With r2SCAN, we obtain for Pu(PO4)F (Pnma, #62) a P–O nearest-neighbor distance of 1.51 angstrom, a Pu–O nearest-neighbor distance of 2.20 angstrom and a Pu–F nearest-neighbor distance of 2.27 angstrom.